DFT results

We ran MEAM (force field) on CuNi (10-11) [#166] (8.5 Å film) and found that its surface energy γ is 1.5 J/m².
When InNbTi<sub>2</sub> (001) [#63] (7.1 Å film) is calculated with r²SCAN+SOC (remark: doubtful: it includes the strain energy of another functional's geometry), the surface energy γ is 2.0 J/m².
We ran PET-OMat-S (machine-learned potential) on Co<sub>2</sub>Mo<sub>2</sub>W (110) [#107] (10.9 Å film) and found that its surface energy γ is 2.5 J/m².
We ran DFT (PBEsol) on the (11-20) surface of Mg2CdHgTe4 [P3m1] (4.6 Å film) and found that its surface energy γ is 0.2 J/m².
When the (11-20) surface of MgLa2HfO6 [R-3] (5.7 Å film) is calculated with DFT (PBEsol) (remark: doubtful: the reference from which the result counts may be unsound), the surface energy γ is 1.1 J/m².
When ordered CuIn<sub>0.5</sub>Al<sub>0.5</sub>SSe (100) [#5] (13.8 Å film) is calculated with DFT (PBEsol), the surface energy γ is 0.9 J/m².
We ran r²SCAN+D3(BJ)+SOC on Ge<sub>2</sub>Pd<sub>3</sub>SiTi<sub>3</sub> (10-10) [#189] (11.3 Å film) (remark: doubtful: it includes the strain energy of another functional's geometry) and found that its surface energy γ is 2.5 J/m².
When Au<sub>4</sub>Si (001) [#20] (3.9 Å film) is calculated with DFT (PBEsol), the surface energy γ is 1.3 J/m².